At the r2SCAN+rVV10 level, CrO3 in Ama2 shows an energy separation ΔE to the next valence band of 0.06 eV.

At the r2SCAN + spin-orbit coupling level, In4IBr3 in Cmmm shows a valence-band spin-splitting energy of 0.00 meV, a k-linear spin-splitting coefficient of the valence band of 0.00 eV Å, a spin-splitting energy ΔE (CB) of 0.00 meV and a conduction-band spin-splitting coefficient α of 0.00 eV Å.